First-principles data

tantalum tetrafluoride (TaF₄) (I4/mmm, No. 139), under biaxial strain of -2% in the (001) plane by HSE06+D3(BJ) -> lowest q = 0 optical phonon frequency ν_opt (minus sign if imaginary) 98.91 cm^-1
Zn₂Rh₃Sb (P3̄m1, No. 164), uniaxially strained by +1% along [112̄0] by PET-OMat-S (machine-learned potential) -> lowest q = 0 optical phonon frequency ν_opt (minus sign if imaginary) 97.91 cm^-1